DFT results

[r²SCAN] an O vacancy with added NH near the interface of amorphous SiO2 on amorphous InGaZnO4 (model 2), 0.5 Å into the amorphous InGaZnO4 from interface 1 (remark: one site in one model; includes a wider rearrangement of the stack; not checked against measurements): E_b (positive if bound) relative to an isolated NH radical at fixed charge +1 = 4.43 eV, E_b (positive if bound) relative to an isolated NH radical at fixed charge 0 = 5.82 eV
[r²SCAN] an O vacancy with added NH near the interface of amorphous Al2O3 on amorphous InGaZnO4, 0.4 Å into the amorphous Al2O3 from interface 2 (remark: one site in one model; the passivant doesn't stay bonded at the defect; not checked against measurements): E_b (positive if bound) relative to an isolated NH radical at fixed charge +1 = 4.26 eV
[HISS] single oxygen vacancy with an added NH unit near the amorphous HfO2/amorphous In3GaZn2O8 heterointerface, 0.5 Å from interface 1 on the amorphous In3GaZn2O8 side (remark: one site in one model; not checked against measurements): E_b (positive if bound) relative to an isolated NH radical at fixed charge 0 = 4.73 eV, E_bind relative to a free NH radical (Fermi energy at the CBM of amorphous In3GaZn2O8, positive for exothermic binding) = 4.73 eV
[HSE] single oxygen vacancy with an added NH unit near the amorphous HfO2/amorphous InGaZn4O7 heterointerface, 0.2 Å from interface 1 on the amorphous HfO2 side (remark: one site in one model; includes a wider rearrangement of the stack; the passivant doesn't stay bonded at the defect; not checked against measurements): E_b (positive if bound) relative to an isolated NH radical at fixed charge +1 = 3.12 eV
[HISS] an O vacancy with added NH near the interface of amorphous HfO2 on amorphous In2O3, 0.6 Å into the amorphous In2O3 from interface 1 (remark: one site in one model; a lower structure may be missing; the passivant doesn't stay bonded at the defect; includes a wider rearrangement of the stack; not checked against measurements): NH binding energy referenced to the free radical (E_F at the valence band edge E_V of amorphous In2O3, positive if favorable) = 6.96 eV, NH binding energy E_b (vs. free radical, positive = bound, E_F at a-In2O3 midgap) = 4.00 eV